Computed values

TaVS5 (Pm), under an applied pressure of 7.5 GPa | CHGNet 0.3.0 (machine-learned potential) (remark: doubtful: it relaxed to a cell whose proportions differ from the given one's by over 8%) | volume per atom 19.3 Å³ per atom
Pb6S5Se (C2/m), +1.5% biaxial strain in the (100) plane | PET-OMat-S (machine-learned potential) | strain energy per atom 3.322 meV atom⁻¹ | mean in-plane stress (negative in compression) 1.275 GPa
Al3P2As (Imm2) | DFT-LDA | volume per atom 20.8 Å³ per atom
GaScSi2O7 (C2) | GGA-PBE | ⟨dNN⟩ (Ga site, 6-fold coordination) 2.031 Å
Mg2SSe (P3m1) | PBEsol0 | calculated Eg^dir 4.421 eV
yttrium orthoscandate (P3m1) | GGA-PBE | calculated Eg^dir 4.088 eV
BaAlSiH (P3m1), -0.5% (0001) biaxial strain | PET-MAD-S 1.6 (machine-learned potential) | volume per atom 21.0 Å³ per atom
ordered Ge0.375Sn0.375Si0.25 (Cm), under an applied pressure of 4.5 GPa | GGA-PBE | maximum first-shell Sn–neighbour separation r_max 2.820 Å | (V − V0)/V0 -7.502 %
CdGeSi2O7 (C2) | GGA-PBE | volume per atom 11.3 Å³ per atom
Mo2S3Se, sheet | GFN1-xTB (tight binding) | effective mass of electrons 0.55 mₑ
SrCaIrO4 (I4mm) | MACE-MPA-0 (machine-learned potential) (remark: without LO-TO splitting) | highest-frequency Γ mode without LO–TO splitting 722 cm⁻¹
wurtzite BeS (P63mc) | GW (G₀W₀@PBE) | calculated band gap Eg 4.95 eV [observed: BeS (F-43m): band gap = 5.5 eV]